DFT results

Within r2SCAN, TiSi2N4(0001) (R-3, No. 148) is found to have a surface energy of 2.1 J/m2.

Within r2SCAN, Mg15BeSnSi15As24P8(1-10) (P1, No. 1) is found to have a surface energy of 0.8 J/m2.

Within r²SCAN+rVV10, the (110) surface of Pt6CuTe (Fm-3m) is found to have a surface energy of 1.4 J/m2.

Within r²SCAN+U+rVV10, the (100) surface of TiO(NO3)2 (Cmc21) is found to have a surface energy of 0.2 J/m2.

A (111)-oriented surface of terbium zinc sulfide (Tb2ZnS4) (Pnma, No. 62) was studied in r2SCAN, where its surface energy equals 0.7 J/m2.

Within r2SCAN, PbAs2O6(11-22) (P-31m, No. 162) is found to have a surface energy of 0.6 J/m2.

Cd4(BH4)I7(11-20) (P3m1, No. 156) was studied in r²SCAN+rVV10, where its surface energy equals 0.2 J/m2.

Within r2SCAN, a (112)-oriented surface of niobium aluminum carbide (Nb3Al2C2) (I4/mmm, No. 139) is found to have a surface energy of 1.7 J/m2.

A (011)-oriented surface of tungsten nitride (W31N48) (Amm2, No. 38) was studied in r2SCAN, where its surface energy equals 2.4 J/m2.

Within r2SCAN, MgAl26As26Te(110) (F-43m, No. 216) is found to have a surface energy of 0.8 J/m2.

Within r2SCAN, a (10-10)-oriented surface of barium arsenide (BaAs) (P-62m, No. 189) is found to have a surface energy of 0.7 J/m2.

Within r2SCAN, a (211)-oriented surface of lanthanum rhodium phosphide (LaRh2P2) (P4/nmm, No. 129) is found to have a surface energy of 1.2 J/m2.